Calculated properties

[PET-MAD-S 1.6 (machine-learned potential)] SnC (Pnnm): volume per atom = 16.1 Å³ per atom
[DFT (PBE)] BiSb3Se2Te4 (Pm): volume per atom = 33.6 Å³ per atom